Simulation summary

SiO2/Si(110), Si dangling bond (backed by three Si, a centre of the Pb family) with added H near the interface, 0.9 Å on the silicon side of interface no. 2 by r2SCAN meta-GGA (remark: one site in one model; shallow levels aren't counted; a lower structure may be missing) => equilibrium charge state for any Fermi level position in the Si gap 0.00 e